r²SCAN+rVV10 gives the band of the O-H stretch of OH bonded to Si (3 modes per cell) on (101) face of α-cristobalite SiO2 bearing 2.4 –OSi(CH3)3 and 2.4 –OH groups per square nanometer (1.6 nm² supercell) (remark: one of several forms of this termination) a ⟨d⟩ of the stretching bonds of 0.963 Å and a longitudinal interatomic force constant (Cartesian IFC) of the bond of 49.4 eV/Å². rev-vdW-DF2 predicts that the band of the O-H stretch of hydrogen-bonded OH bonded to two Hf (the higher in wavenumber of 2 such; one mode per cell) at the reacting site after the step O-H* + SiMe3(NMe2) → O-SiMe3* + HNMe2 on hydroxylated m-HfO2(001) with 7.6 bridging OH/nm² (1.1 nm² supercell) (remark: the product may have lower forms) has a ⟨d⟩ of the stretching bonds of 1.000 Å. DFT-PBEsol predicts that the band of the O-H stretch of hydrogen-bonded OH bonded to two Zr (3 modes per cell) on hydroxylated m-ZrO2(-111) with 2.3 terminal OH, 2.3 bridging OH and 2.3 adsorbed H2O per nm² (1.3 nm² supercell) has a ⟨d⟩ of the stretching bonds of 0.996 Å. DFT-PBEsol gives the band of the symmetric C-H stretch of CH3 bonded to Si (3 modes per cell) at the reacting site after the step N-H* + SiMe3(NMe2) → N-SiMe3* + HNMe2 on (NH2 + H)/Si(100)-(2×1) with one pair on every dimer and all pairs oriented alike along the row (1.2 nm² supercell) (remark: the product may have lower forms) a ⟨d⟩ of the stretching bonds of 1.104 Å. r²SCAN+rVV10 gives the band of the O-H stretch of weakly hydrogen-bonded OH bonded to two Al (one mode per cell) at the reacting site after the step O-H* + HfI4 → O-HfI3* + HI on hydroxylated (0001) surface of α-Al2O3 at a bridging OH coverage of 15.3 nm⁻² (1.4 nm² supercell) (remark: the product may have lower forms) a ⟨d⟩ of the stretching bonds of 0.962 Å, a longitudinal interatomic force constant (Cartesian IFC) of the bond of 48.2 eV/Å² and a H-bond length d(H···I) of 2.73 Å. DFT-PBEsol gives the band of the N-N stretch of NH2 bonded to N and Ru (mixed with the skeletal bend at Ru bonded to N and 9 Ru; one mode per cell) at the reacting site after the step N2H4 → NHNH2* + H* (N2H4 dissociates at a bond to H) on Ru(0001) with no preadsorbed species (1.0 nm² supercell) (remark: the product may have lower forms) a ⟨d⟩ of the stretching bonds of 1.439 Å. DFT-PBEsol predicts that the band of the Ge-O stretch of O bonded to Ge and Hf (mixed with the Hf-O stretch of O bonded to Ge and Hf; motion of the slab's own bonds; the lower in wavenumber of 2 such; one mode per cell) at the reacting site after the step O-H* + Hf(NMe2)4 → O-Hf(NMe2)3* + HNMe2 on Ge(100)-(2×1), with one OH and one H on each dimer, and every OH on the same side of the row (1.3 nm² cell) (remark: the product may have lower forms) has a ⟨d⟩ of the stretching bonds of 1.775 Å. r²SCAN+rVV10 gives the band of the C-H stretch of CH3 bonded to N (the 3rd highest in wavenumber of 3 such; 2 modes per cell) at the reacting site after the step N-H* + Hf(NEtMe)4 → N-Hf(NEtMe)3* + HNEtMe on (NH2 + H)/AlN(10-10) at full coverage (one NH2 atop each surface Al, one H atop each surface N) (0.9 nm² supercell) (remark: the product may have lower forms) a ⟨d⟩ of the stretching bonds of 1.108 Å. DFT-PBEsol predicts that the band of the symmetric C-H stretch of CH2 bonded to C and S (one mode per cell) at the reacting site after the step EtSH → SEt* + H* (EtSH dissociates at a bond to H) on Mo(110) with no preadsorbed species (1.1 nm² supercell) (remark: the product may have lower forms) has a ⟨d⟩ of the stretching bonds of 1.102 Å. r²SCAN+rVV10 predicts that the band of the symmetric Ge-H stretch of GeH3 bonded to Si (2 modes per cell) at the reacting site after the step Ge2H6(g) → GeH3* + GeH3* (at the two atoms of one dimer (bare Si and bare Si)) on Si0.25Ge0.75(001)(2×1) with chemisorbed H on all spectator sites (2.5 nm² supercell) (remark: the product may have lower forms) has a ⟨d⟩ of the stretching bonds of 1.531 Å and a longitudinal interatomic force constant (Cartesian IFC) of the bond of 15.6 eV/Å².